Calculations on the reaction O-H* + Hf(NMe2)4 → O-Hf(NMe2)3* + HNMe2 (Hf(NMe2)4 = tetrakis(dimethylamido)hafnium) at a full inhibitor layer of imidazole (bound by imidazole + OH* → C3H3N2* + H2O; 3.3 per nm²), less one molecule per cell, on OH-terminated amorphous HfO2 (6.7 OH nm⁻²) (1.19 nm² supercell) with ωB97M-V//r²SCAN+rVV10 (remark: not checked against measurements; from a constrained structure, not a true saddle; one patch of a glass that a learned potential made) yield a transition-state level, with the zero of energy at the separated reactants of -1.33 eV, an energy barrier with respect to the adsorbed state of 0.09 eV and a transition-state energy difference between the inhibited and uninhibited surfaces (inhibited − uninhibited, each at its best site) of 0.80 eV.